Simulation summary

Ba2BiO3I [P4/nmm]
functional: HSE06 hybrid DFT
calculated least direct gap: 1.86 eV

WMoO$_{6}$ [P2/c, No. 13]
functional: HSE06 hybrid DFT
calculated least direct gap: 2.63 eV
density: 5.60 g/cm³

BeHF [Cmc2$_{1}$, No. 36]
functional: HSE06 hybrid DFT
calculated least direct gap: 7.14 eV

Na$_{2}$FeO$_{3}$ [Fdd2, No. 43]
functional: r2SCAN+U
calculated least direct gap: 0.91 eV

RbLa$_{2}$Br$_{5}$ [I4/mcm, No. 140]
functional: HSE06 hybrid DFT
calculated least direct gap: 0.77 eV

CsICl [I4/mmm, No. 139]
functional: HSE06 hybrid DFT
calculated least direct gap: 3.54 eV

K$_{4}$Tl$_{2}$SCl$_{4}$ [P4/mnc, No. 128]
functional: r2SCAN+rVV10
calculated least direct gap: 2.24 eV

Na$_{3}$O(CN) [R3m, No. 160]
functional: HSE06 hybrid DFT
calculated least direct gap: 4.48 eV

RbAg$_{2}$Cl$_{3}$ [Cmc2$_{1}$, No. 36]
functional: HSE06 hybrid DFT
calculated least direct gap: 3.43 eV
density: 3.44 g/cm³
energy above competing phases: 7 meV/atom

Lu$_{2}$BiO$_{4}$Br [Amm2, No. 38]
functional: r2SCANh
calculated least direct gap: 3.58 eV
density: 8.45 g/cm³

Fe$_{4}$B$_{6}$O$_{13}$ [P6$_{3}$mc, No. 186]
functional: r2SCAN+U
calculated least direct gap: 1.12 eV

DyInS$_{3}$ [R32, No. 155]
functional: HSE06 hybrid DFT
remark: 4f levels left out
calculated least direct gap: 2.29 eV

Na$_{2}$MnCl$_{6}$ [P2$_{1}$/c, No. 14]
functional: r2SCAN+U
calculated least direct gap: 1.42 eV

SrPb$_{2}$(PF$_{6}$)F$_{5}$ [P1, No. 1]
functional: r2SCAN+rVV10
calculated least direct gap: 5.59 eV

rubidium tetrafluoroborate [I$\bar{4}$, No. 82]
functional: HSE06 hybrid DFT
calculated least direct gap: 10.45 eV

RuSeS [Pmn21]
functional: HSE06 hybrid DFT
calculated least direct gap: 2.08 eV